Calculated properties

| Formula | Space group | Case | Method | Remark | Principal ⁶⁷Zn hyperfine value (smallest in size) [MHz] | Principal ⁶⁷Zn hyperfine value (middle in size) [MHz] | Principal ⁶⁷Zn hyperfine value (largest in size) [MHz] |
|---|---|---|---|---|---|---|---|
| wurtzite ZnO | P63mc | Sn on Zn's site next to a vacancy of Zn, charge +2, spin 1, about Cs symmetry, nucleus: Zn with 4 O at 1.97 to 1.98 Å, 3.55 Å from the atom with the most spin, mean of 2 alike | HSE06 hybrid DFT | the isotropic part lacks core polarization | -0.83 | -0.97 | -1.08 |